O-site N dopant in amorphous InGaZnO (In/Ga/Zn = 4/2/3), parent site O, CN = 3: Ga (1.80 Å), Zn (1.89 Å), In (2.14 Å) | r²SCAN (remark: a learned potential made the glass; not checked against measurements, and a related check on crystals missed; one site in one model) | incorporation energy of ½N2 into the O vacancy (initial charge 0, final charge -1, Fermi energy at the CBM, negative if exothermic): 0.37 eV | incorporation energy of ½N2 into the O vacancy (initial charge +2, final charge -1, Fermi energy at the CBM, negative if exothermic): 0.86 eV
p(2×2) asymmetric-dimer reconstruction of bare Si(100), etch step (*Si)2(*SiF)SiF → the surface without it + SiF2(g) (SiF2 leaving, with its neighbour's F; once the site has reacted with 1 F2), simulation cell with a 1.18 nm² cross-section parallel to the surface | rev-vdW-DF2//r²SCAN+rVV10 (remark: not checked against measurements; for the first to leave a perfect terrace; it's only for a move to another site; its electronic state is in doubt; other bonds change too) | energy of reaction to the adsorbed products, desorption energy not included: 2.75 eV
gaseous bis(cyclopentadienyl)dimethyltitanium (TiCp2Me2), C atom (bonded to 3 H and Ti; one of 2 alike), molecule in isolation | HSE06 ΔSCF on r²SCAN+rVV10 geometries | C 1s core ionization energy (vacuum-level reference, calibrated using one measured peak): 288.35 eV | ΔBE(C 1s) vs. gas-phase CH4 (reference C bonded to 4 H): -2.49 eV
[Ge(C4H4O6)(OH)3(H2O)]⁻ in aqueous solution, distorted octahedral, singlet, ligand bound by 1 alcohol O and 1 carboxyl O, protonated at alcohol O and carboxyl O; ligand, in any protonation state: L-tartrate | B3LYP-D4/C-PCM with no outer waters | bond length from Ge to the ligand's alcohol O: 1.865 Å | Ge–O_carboxyl bond distance: 1.994 Å | shortest Ge–O(hydroxide) distance: 1.820 Å | longest Ge–O(hydroxide) bond length: 1.855 Å | germanium–water bond length: 2.416 Å
adlayer of Cp on Si-terminated TiSi(210) (axes b < c < a), 1.95 nm² of surface per periodic cell | rev-vdW-DF2 (remark: the surface itself rearranges) | work function at an adsorbate density of 3.1 nm⁻²: 3.96 eV | adsorbate Bader charge, averaged over the adlayer, at 3.1 adsorbates/nm²: -0.52 e | work function at an adsorbate density of 3.6 nm⁻²: 4.22 eV | adsorbate Bader charge, averaged over the adlayer, at 3.6 adsorbates/nm²: -0.52 e | work function at an adsorbate density of 4.1 nm⁻²: 4.14 eV | adsorbate Bader charge, averaged over the adlayer, at 4.1 adsorbates/nm²: -0.53 e
α-Al2O3 (R-3c), P on Al's site, net spin 1 μB at charge -3 and 0 μB at charge -4 | DD-r²SCAN (remark: one charge is never the lowest (negative U); an unsure charge correction) | (−3/−4) thermodynamic transition level above the valence band edge: 8.21 eV | (−3/−4) thermodynamic transition level below the conduction band edge: 1.94 eV
conversion of Ta(CH3C(CH2)CH3)F4* to TaF4* plus CH3C(CH2)CH3* on the Al3Ta(110) slab terminated by aluminum | rev-vdW-DF2 (remark: this method puts whole depositions too far uphill) | ΔE_r (each adsorbed species calculated separately): 0.07 eV
B2 NiAl (Pm-3m), Ag on Al's site | RPBE (remark: not checked against measurements) | isotropic elastic dipole (positive for lattice expansion): 4.6 eV
CH2C(O)CHC(O)CO on Cu(111) | rev-vdW-DF2 (remark: this method missed its lab check) | E_f [CH4(g)/H2O(g)/H2(g) reference]: 8.22 eV
rutile TiO2 with 2 Ga for Ti and 2 interstitial H in 8 formula units, lowest arrangement found, stress-free, space group P1, the ideal rutile cell's axes a ≤ b, single domain at 0 K and fixed strain | LDA (remark: the same calculation in r2SCAN+rVV10 missed its lab check; undoped rutile TiO2 comes out much too soft) | mean static relative permittivity: 64.5 | static ε_r (E ∥ a): 50.1 | static relative permittivity along the b axis: 57.4 | c-axis static κ: 85.8
OH-terminated amorphous SiO2 (4.1 OH nm⁻²), MoOF4 adsorbed on a full inhibitor layer of bis(dimethylamino)dimethylsilane (bound by SiMe2(NMe2)2 + H* → SiC4H12N* + C2H7N; 2.1 per nm²), 1.45 nm² surface unit cell, gas-phase pressure of 10 Pa | transition-state theory on r²SCAN+rVV10 (remark: not checked against measurements; one patch of a glass that a learned potential made; the slab has a lower form; with estimated vibrations) | log10 θ_eq of the intact molecule at 400 °C, neglecting reactions: -5.8
CsCl-type LiAg (Pm-3m) | RPBE (remark: not checked against measurements) | electron-phonon coupling constant λ: 0.343 | electron–phonon transport coupling parameter: 0.336 | logarithmic average phonon frequency ω_log: 9.20 meV
ligand exchange in water (C2H7NO + [Co(H2O)6]³⁺ ⇌ [Co(C2H7NO)(H2O)4]³⁺ + 2 H2O), ligand, in any protonation state: ethanolamine | ωB97M-V/SMD//B3LYP-D4 with no outer waters (remark: this method missed its lab check; the method's mean absolute error on like measurements is 8.1 log units) | log₁₀ K_bind (25 °C): 16.2 | standard Gibbs free energy change for the reaction at 25 °C: -92.2 kJ/mol
a free-standing (101) film of 6 cation layers cut from rutile (P42/mnm) SnO2, with 1 HF taken up on each face per 27 Å² cell | one-shot HSE06 on r²SCAN+rVV10 orbitals and geometries (remark: not checked against measurements) | γ_surf (mean of both faces, relative to the crystal and free HF at 0 K): 0.45 J m⁻² | ΔE vs. bulk rutile (P42/mnm) + free HF at 0 K: 125.7 meV per cation | [E(slab + n HF) − E(bare slab) − n E(HF)]/n: -2.029 eV
R3m-phase InGaZnO4 doped on the Zn site at Ge/(Ge + Zn) = 25 at.% (3.1×10²¹ Ge atoms/cm³), crystal with separate Ga and Zn layers, neutral dopants in a periodic supercell, undoped r2SCAN lattice parameters, without SOC | HSE06 on r²SCAN geometries (remark: not checked against measurements; the Fermi level is uncertain) | Fermi level relative to the conduction band minimum: 2.881 eV
a-InGaO (In:Ga = 3:1), In atom (with a share of the trapped electrons; neighbours O at 2.13, 2.21, 2.29 and 2.49 Å; nearest metal In at 2.88 Å; 2.21 Å from the defect) at an O vacancy (charge 0; the missing O was bonded to 3 In and 1 Ga; nearest metals In at 1.9 Å, In at 2.2 Å, In at 2.5 Å, Ga at 3.1 Å and Ga at 3.5 Å) | r²SCAN (remark: such values missed their lab check, which had only other elements; a learned potential made the glass; it may ionize in a larger cell; includes a lasting rearrangement of the glass) | ¹¹⁵In quadrupolar coupling constant C_Q: -260 MHz | EFG asymmetry parameter η: 0.07
Mn at the (10-12)[1-210] symmetric tilt grain boundary in hcp Ru, one solute atom per 0.69 nm² | r²SCAN (remark: this method missed its lab check) | segregation energy at the most stable site, relative to a substitutional site in bulk Ru (negative = favorable segregation): -0.38 eV
dissociative electron ionisation of an isolated TaF2Cl3 molecule giving neutral TaF2Cl2, Cl⁺ and 2 outgoing electrons | r²SCAN-D4//ωB97X-D3(BJ) (remark: not checked against measurements) | thermodynamic threshold (T = 0 K): 17.18 eV
clean Si(001)-2×1, reaction GeH4(g) → GeH3* + H* (dissociative adsorption; GeH3 goes to the C atom and H to the Si atom) at the two atoms of one dimer (bare Si and bare C), 2.36 nm² cell | r²SCAN+rVV10 | R(Ge-C) in the transition-state geometry, new bond: 2.64 Å | R(H-Si) in the transition-state geometry, new bond: 1.63 Å | R(Ge-H) in the transition-state geometry, bond broken: 1.74 Å | lower bound on ν‡ (imaginary mode, absolute value): 181 1/cm
SiI* + H* → HI* + Si* step on the Si-terminated (111) facet of NiSi2 | optB88-vdW//rev-vdW-DF2 (remark: not checked against measurements) | ΔE_r (each adsorbed species calculated separately): 0.97 eV
h-BN (P63/mmc), complex formed by antisite B on the N sublattice and H in an interstitial position (B(N)–H(i)), at the measured lattice, charge +1, Cs symmetry, local vibrational mode: the 2nd highest of 2, mainly a stretch of B-H | HSE | harmonic mode frequency ω (96-site supercell, Brillouin zone sampled at one point): 1967 1/cm
rutile phase of TiO2, stress-free, space group P42/mnm, the ideal rutile cell's axes a ≤ b | r²SCAN+rVV10 (remark: this method missed its lab check; undoped rutile TiO2 comes out much too soft) | soft-mode wavenumber along a: 110 1/cm | frequency of the soft mode polarized along b: 110 1/cm | soft-mode frequency along the c axis: 106 1/cm | ratio of the soft-mode dielectric strength to the ionic permittivity along a: 0.99 | ratio of the soft-mode dielectric strength to the ionic permittivity along b: 0.99 | fractional soft-mode contribution to ε_ion along c: 1
dissociative electron attachment to gas-phase CHF2CF2CHF2 yielding CHF2CF2CF2⁻ + H, parent molecule: 1,1,2,2,3,3-hexafluoropropane | ωB97M-V//ωB97X-D3(BJ) (remark: not checked against measurements) | thermodynamic threshold (T = 0 K): 2.40 eV
polar orthorhombic (Pca21) Hf0.5Zr0.5O2 with Al on 6.25% of the cation sites and compensating vacancies on 1.56% of the O sites, (111) film at -1% biaxial strain, one quasi-random Hf15Zr15Al2O63 cell, uniform polarization reversal with oxygen crossing the cation planes, through Pbcm | LDA (remark: the same calculation in r2SCAN+rVV10 missed its lab check; real films switch at far lower fields) | intrinsic coercive field from max. dE/dP along the path, forward switching: 18.2 MV/cm | intrinsic switching field from the maximum slope of the energy path, backward: 15.8 MV/cm